DFT results

At the harmonic transition-state theory on RPBE//rev-vdW-DF2 level, the loss of one Br atom from adsorbed MoO$_{2}$Br$_{2}$ to the Mo(110) surface, leaving MoO$_{2}$Br* and Br*, at a silicon precoverage of 10.7 atoms per nm² (lateral cell area: 1.12 nm²) (remark: no saddle, as the path falls straight to the products; may be too fast, as any rise to the separated fragments isn't counted) shows a log10 of the reaction probability per gas-surface collision at 300 °C of -0.6. According to harmonic transition-state theory on RPBE//rev-vdW-DF2, the reaction RuCp2* → Ru(Cp)* + (Cp)* on Ru(0001) precovered with 7.5 NH per nm² (1.59 nm² cell) (remark: the barrier may be too high, as the path starts above the reactants' lowest state; DFT didn't follow the whole path; may be too fast, as any rise to the separated fragments isn't counted) has a log10 of the reactive uptake coefficient at 300 °C, excluding site blocking by the layer of -32.0.